Calculated properties

Crystal, Case, Method, Remark, Result
isolated system of one neutral sulfur atom and one neutral xenon atom, "lowest electronic state found, relative to the separate atoms", scalar-relativistic LDA, not checked against measurements, energy relative to the separated atoms at R = 0.6 Å 920.4 eV; energy relative to the separated atoms at R = 0.7 Å 555.5 eV; energy relative to the separated atoms at R = 0.8 Å 352.6 eV; energy relative to the separated atoms at R = 0.9 Å 236.4 eV; energy relative to the separated atoms at R = 1 Å 161.7 eV; energy relative to the separated atoms at R = 1.1 Å 111.0 eV
isolated system of one neutral phosphorus atom and one neutral rhodium atom, "lowest electronic state found, relative to the separate atoms", scalar-relativistic ωB97M-V, not checked against measurements, energy relative to the separated atoms at R = 1.1 Å 58.45 eV; energy relative to the separated atoms at R = 1.2 Å 34.55 eV; energy relative to the separated atoms at R = 1.3 Å 19.71 eV; energy relative to the separated atoms at R = 1.4 Å 10.25 eV; energy relative to the separated atoms at R = 1.5 Å 4.371 eV; energy relative to the separated atoms at R = 1.6 Å 0.784 eV
isolated system of one neutral boron atom and one neutral potassium atom, "lowest electronic state found, relative to the separate atoms", scalar-relativistic MP2, not checked against measurements, energy relative to the separated atoms at R = 0.7 Å 116.4 eV; energy relative to the separated atoms at R = 0.8 Å 73.31 eV; energy relative to the separated atoms at R = 0.9 Å 45.96 eV; energy relative to the separated atoms at R = 1 Å 29.21 eV; energy relative to the separated atoms at R = 1.1 Å 19.07 eV; energy relative to the separated atoms at R = 1.2 Å 12.90 eV
isolated system of one neutral neon atom and one neutral potassium atom, "lowest electronic state found, relative to the separate atoms", scalar-relativistic Hartree-Fock, not checked against measurements, energy relative to the separated atoms at R = 0.9 Å 71.54 eV; energy relative to the separated atoms at R = 1 Å 50.49 eV; energy relative to the separated atoms at R = 1.1 Å 36.73 eV; energy relative to the separated atoms at R = 1.2 Å 26.66 eV; energy relative to the separated atoms at R = 1.3 Å 18.95 eV; energy relative to the separated atoms at R = 1.4 Å 13.17 eV
an isolated pair of neutral Li and Re atoms, "lowest electronic state found, relative to the separate atoms", scalar-relativistic MP2, "not checked against measurements; lacks spin-orbit coupling, which matters here", energy relative to the separated atoms at R = 1.3 Å 8.322 eV; energy relative to the separated atoms at R = 1.4 Å 6.095 eV; energy relative to the separated atoms at R = 1.5 Å 4.700 eV; energy relative to the separated atoms at R = 1.6 Å 3.536 eV; energy relative to the separated atoms at R = 1.8 Å 1.838 eV; energy relative to the separated atoms at R = 2 Å 0.748 eV
isolated system of one neutral yttrium atom and one neutral barium atom, "lowest electronic state found, relative to the separate atoms", scalar-relativistic ωB97M-V, not checked against measurements, energy relative to the separated atoms at R = 0.35 Å 8367.3 eV; energy relative to the separated atoms at R = 0.4 Å 5737.8 eV; energy relative to the separated atoms at R = 0.45 Å 4116.6 eV; energy relative to the separated atoms at R = 0.5 Å 3059.8 eV; energy relative to the separated atoms at R = 0.6 Å 1766.1 eV; energy relative to the separated atoms at R = 0.7 Å 1035.9 eV
isolated system of one neutral lithium atom and one neutral cadmium atom, "lowest electronic state found, relative to the separate atoms", scalar-relativistic MP2, not checked against measurements, energy relative to the separated atoms at R = 0.1 Å 9664.7 eV; energy relative to the separated atoms at R = 0.125 Å 6658.6 eV; energy relative to the separated atoms at R = 0.15 Å 4836.9 eV; energy relative to the separated atoms at R = 0.2 Å 2866.2 eV; energy relative to the separated atoms at R = 0.25 Å 1854.7 eV; energy relative to the separated atoms at R = 0.3 Å 1239.7 eV
isolated system of one neutral argon atom and one neutral arsenic atom, "lowest electronic state found, relative to the separate atoms", scalar-relativistic Hartree-Fock, not checked against measurements, energy relative to the separated atoms at R = 0.2 Å 11031.6 eV; energy relative to the separated atoms at R = 0.25 Å 6755.1 eV; energy relative to the separated atoms at R = 0.3 Å 4374.1 eV; energy relative to the separated atoms at R = 0.35 Å 2989.6 eV; energy relative to the separated atoms at R = 0.4 Å 2143.3 eV; energy relative to the separated atoms at R = 0.45 Å 1584.3 eV
isolated system of one neutral germanium atom and one neutral cesium atom, "lowest electronic state found, relative to the separate atoms", scalar-relativistic LDA, not checked against measurements, energy relative to the separated atoms at R = 0.7 Å 837.3 eV; energy relative to the separated atoms at R = 0.8 Å 507.1 eV; energy relative to the separated atoms at R = 0.9 Å 312.9 eV; energy relative to the separated atoms at R = 1 Å 200.4 eV; energy relative to the separated atoms at R = 1.1 Å 133.0 eV; energy relative to the separated atoms at R = 1.2 Å 90.32 eV
isolated system of one neutral lithium atom and one neutral tantalum atom, "lowest electronic state found, relative to the separate atoms", scalar-relativistic CCSD(T), not checked against measurements, energy relative to the separated atoms at R = 0.4 Å 686.1 eV; energy relative to the separated atoms at R = 0.45 Å 492.0 eV; energy relative to the separated atoms at R = 0.5 Å 359.3 eV; energy relative to the separated atoms at R = 0.6 Å 202.3 eV
isolated system of one neutral copper atom and one neutral zirconium atom, "lowest electronic state found, relative to the separate atoms", scalar-relativistic r2SCAN, not checked against measurements; r2SCAN's free Zr atom has a configuration that isn't the lowest in CCSD(T), energy relative to the separated atoms at R = 1.5 Å 9.988 eV; energy relative to the separated atoms at R = 1.6 Å 5.769 eV; energy relative to the separated atoms at R = 1.8 Å 1.247 eV; energy relative to the separated atoms at R = 2 Å -0.887 eV; energy relative to the separated atoms at R = 2.2 Å -1.807 eV
isolated system of one neutral beryllium atom and one neutral tin atom, "lowest electronic state found, relative to the separate atoms", scalar-relativistic Hartree-Fock, not checked against measurements, energy relative to the separated atoms at R = 1.5 Å 7.683 eV; energy relative to the separated atoms at R = 1.6 Å 5.095 eV; energy relative to the separated atoms at R = 1.8 Å 1.887 eV; energy relative to the separated atoms at R = 2 Å 0.356 eV; energy relative to the separated atoms at R = 2.2 Å -0.259 eV
an isolated pair of neutral Si and Ge atoms, "lowest electronic state found, relative to the separate atoms", scalar-relativistic MP2, not checked against measurements, energy relative to the separated atoms at R = 1.8 Å -1.103 eV; energy relative to the separated atoms at R = 2 Å -2.395 eV
isolated system of one neutral cobalt atom and one neutral tin atom, "lowest electronic state found, relative to the separate atoms", scalar-relativistic LDA, not checked against measurements, energy relative to the separated atoms at R = 0.3 Å 8457.5 eV; energy relative to the separated atoms at R = 0.35 Å 5697.2 eV; energy relative to the separated atoms at R = 0.4 Å 3969.0 eV; energy relative to the separated atoms at R = 0.45 Å 2863.3 eV; energy relative to the separated atoms at R = 0.5 Å 2066.1 eV; energy relative to the separated atoms at R = 0.6 Å 1090.4 eV
an isolated pair of neutral Ge and Tc atoms, "lowest electronic state found, relative to the separate atoms", scalar-relativistic MP2, "not checked against measurements; less sure, as one determinant describes the pair poorly", energy relative to the separated atoms at R = 1.2 Å 60.60 eV
isolated system of one neutral carbon atom and one neutral chlorine atom, "lowest electronic state found, relative to the separate atoms", scalar-relativistic PBE0, not checked against measurements, energy relative to the separated atoms at R = 0.8 Å 67.58 eV; energy relative to the separated atoms at R = 0.9 Å 37.48 eV; energy relative to the separated atoms at R = 1 Å 19.21 eV; energy relative to the separated atoms at R = 1.1 Å 8.424 eV; energy relative to the separated atoms at R = 1.2 Å 2.192 eV; energy relative to the separated atoms at R = 1.3 Å -1.301 eV